Computed values

Q: What does transition-state theory on HSE06-D3(BJ)//r2SCAN+rVV10 give for the etch step CHF3(g) → CHF2 (on 1 Al and 1 O) + F (on 1 Al) (CHF3 breaking its C-F bond) on Al2O3(1-102) (α phase, clean surface) (1.22 nm² surface cell) (remark: not checked against measurements)?
A: The log10(r/s⁻¹) for barrier crossing per vacant site from the gas at 1 Torr and 25 °C is -15.3, the log10(r/s⁻¹) for barrier crossing per vacant site from the gas at 1 Torr and 250 °C is -8.3, the log10(r/s⁻¹) for barrier crossing per vacant site from the gas at 1 Torr and 600 °C is -4.3, the log₁₀[k(25 °C)/s⁻¹] for reaction from the adsorbed complex is -13.7, the log₁₀[k(250 °C)/s⁻¹] for reaction from the adsorbed complex is -2.4 and the log₁₀[k(600 °C)/s⁻¹] for reaction from the adsorbed complex is 3.7.

Task: estimate the r2SCAN+rVV10 result for the reaction N-H* + Si(NCO)4 → N-Si(NCO)3* + HNCO (first ligand exchange) on β-Si3N4(0001) surface with 6.0 NH2/nm² and 6.0 NH/nm² (1.50 nm² supercell) (remark: this method missed its lab check on barriers).
Answer: E_a (from the adsorbed state) 0.24 eV, barrier height measured from the separated reactants -0.45 eV, E_a,rev (from adsorbed products) 0.60 eV and overall kinetic barrier (largest E_later − E_earlier over all pairs of states, counting desorption) 0.53 eV

Q: What does r2SCAN meta-GGA give for niobium trialuminide [#139] (D0_22 structure, biaxial tension in (001) with ε₁₁ = ε₂₂, σ₃₃ = 0 along the plane normal)?
A: The minimum acoustic tensor eigenvalue ρv² under 12% biaxial strain is 32.6 GPa.

Q: What does harmonic transition-state theory on RPBE//rev-vdW-DF2 give for the reaction CoCp2* → Co(cyclo[CCHCHCHCH])(Cp)* + H* on Co/Si-terminated CoSi(100) precovered with 10.2 H per nm² (surface cell area 1.56 nm²) (remark: includes a transfer of charge that depends on the cell, and is probably overstated; may be too fast, as any rise to the separated fragments isn't counted)?
A: The log10 k_fwd (s⁻¹) at 200 °C is 2.3, the log10 k_fwd (s⁻¹) at 300 °C is 4.0 and the log10 k_fwd (s⁻¹) at 400 °C is 5.3.

Q: What does DFT (PBEsol) give for a perovskite CaTiO3 supercell of 8 formula units with 2 Ti replaced by Er and 1 O removed (lowest-energy configuration found, zero stress, space group P1, pseudocubic axes with a ≤ b ≤ c) (remark: the same calculation in r2SCAN+rVV10 missed its lab check; the cell is polar, so this may be a frozen ferroelectric's response)?
A: The soft TO mode frequency for E ∥ a is 145 1/cm, the frequency of the b-polarised soft phonon is 97 1/cm, the soft phonon frequency for polarization along c is 78 1/cm, the Δε_soft/ε_ion along a is 0.09, the ratio of the soft-mode dielectric strength to the ionic permittivity along b is 0.05 and the Δε_soft/ε_ion along c is 0.07.

Q: What does r2SCAN with a full core hole give for an O atom (neighbours Zn at 1.92 Å (which has 4 O), Zn at 1.97 Å (4 O), Zn at 2.13 Å (4 O), In at 2.17 Å (6 O)) in InGaZnO4 in a low-density amorphous state at 5.24 g/cm³ (defect-free quenched configuration #5, spectral broadening 1 eV, measured ZnO peak used as the energy calibration standard) (remark: such values missed their lab check; a learned potential made the glass)?
A: The O K-edge XANES onset energy at σ = 0.25 Mb is 532.08 eV, the centroid energy of the O K-edge absorption spectrum between 528 and 548 eV is 538.49 eV, the oxygen K-edge absorption peak energy (1st of 2 peaks) is 534.6 eV and the energy of the 2nd of 2 maxima in the oxygen K-edge X-ray absorption spectrum is 540.6 eV.

Q: What does RPBE//rev-vdW-DF2 give for the reaction Ru(tmm)(CO)3* → Ru(CO)3* + tmm* on Ru(10-15) precovered with 2.4 tmm per nm² (1.69 nm² cell, tmm: trimethylenemethane) (remark: the barrier may be far too high, as the path may not begin at the reactant's lowest pose)?
A: The TS energy vs. gas-phase reactant is 1.63 eV.

Task: estimate the r2SCAN meta-GGA result for diffusion of interstitial vanadium in hafnium diboride [#191].
Answer: magnetic moment of V in the lowest-energy state 0 μ_B, defect relaxation volume in the ground state 27.5 Å³ and shortest V-B distance in the lowest-energy state 1.90 angstrom

Task: estimate the optB88-vdW//rev-vdW-DF2 result for MoOCl* dissociation to MoO* and Cl* on Mo/Si-terminated t-MoSi2(110) (remark: the same calculation in rev-vdW-DF2 missed its lab check).
Answer: forward activation barrier from the adsorbed reactant 1.82 eV

Q: What does HSE06-D3(BJ)//r2SCAN+rVV10 give for the etch step (*O)2SiF2 + HF(g) → (*O)SiF3 + *OH (HF breaking the Si-O back bond, with a neighbouring group of the surface as the proton's relay; once the site has reacted with 1 HF) on amorphous SiO2 terminated with free OH groups at 1.4 per nm² (Si site with initial bond lengths Si-F 1.58, 1.58 Å and Si-O 1.59, 1.60 Å, breaking the 1.60 Å bond, 1.45 nm² cell) (remark: not checked against measurements; one patch of a glass that a learned potential made; one site of one small amorphous model; the surface is metastable, as it has a lower form)?
A: The initial-state adsorption energy E_ad (negative for binding) is -0.41 eV and the reaction energy from separated reactants to product at the most favorable site found is -0.55 eV.

Task: estimate the HSE06 hybrid DFT result for a S dopant on an O site (SO) in ordered Hf0.5Zr0.5O2 [#7] (polar orthorhombic phase, Hf and Zr in alternate (001) planes, charge +1, spin 1/2, on the O site with 2 Hf and 1 Zr at a mean 2.11 Å, about C1 symmetry, nucleus: Zr with 6 O at 2.03 to 2.35 Å and 1 S at 2.50 Å, 2.5 Å from the atom with the most spin) (remark: this charge is never the stable one; the isotropic part is numerically unsure by about 3 MHz; the isotropic part lacks core polarization).
Answer: ⁹¹Zr isotropic hyperfine coupling constant 7.53 MHz

Task: estimate the HSE06 on r2SCAN geometries result for an O atom (bonded to 1 In and 3 Zn; 3.75 Å from the defect) at interstitial H (charge -1; as a hydroxyl; nearest metals Zn at 2.5 Å, In at 2.8 Å, Zn at 2.9 Å, Zn at 3.1 Å and In at 3.1 Å) in amorphous In-Zn oxide (In:Zn = 1:2) (remark: such values missed their lab check; a learned potential made the glass; it may ionize in a larger cell; metals trap two of the electrons, and in HSE06 such forms are almost never as stable as charge +1).
Answer: nuclear quadrupole coupling constant C_Q of ¹⁷O 2.03 MHz